Simulation summary

| formula | system | method | remark | isotropic ¹¹B hyperfine coupling constant [MHz] | dipolar hyperfine coupling T of ¹¹B (A∥ = a_iso + 2T) [MHz] |
|---|---|---|---|---|---|
| h-BN | Al–Be defect pair (Al_B–Be_B), at the measured lattice, charge +1, spin 1, about C1 symmetry, nucleus: B with 3 N at 1.42 to 1.44 Å, 3.18 Å from the atom with the most spin | r²SCAN on HSE06 geometries | in a test radical the isotropic part was over 25% off the all-electron value | -9.71 | -1.31 |